compound & space group & case & method & remark & energy of substitution [eV] \\
\hline
LaRhSb2 & C2/m & Ni substituting for Rh, 1 in 8 & SevenNet-l3i5 (machine-learned potential) & - & 0.45 \\
BaNbP2O8 & C2/m, no. 12 & S on the O site (site 2 of 3), 1-in-24 replacement & PBEsol & - & 2.82 \\
Cd5ZnS5Se & R3, no. 146 & Te on the S site (site 3 of 3), 1-in-10 replacement & rSCAN & doubtful: it includes the strain energy of another functional's geometry & 0.85 \\
VNb4O12 & P1, no. 1 & Hf on the Nb site (site 2 of 4), 1-in-8 replacement & MS-B86bl & doubtful: it includes the strain energy of another functional's geometry & -1.67 \\